Computed values

compound; system; theory; remark; intrinsic domain-wall motion barrier (no defect) for the same wall area [eV]
missing O atom at the (100) 180° domain wall of ferroelectric orthorhombic Hf0.5Zr0.5O2 (space group Pca2₁); with the tetragonal pattern reversed and the polar layers in register, cations ordered in planes that alternate along c, charge +2, defect at (0.25, 0.75, 0.25) of the non-polar parent's cell, 3-fold O site, one defect per 51 Å² of wall, wall moving with oxygen crossing the cation plane; r²SCAN+rVV10; not checked against measurements; 0.112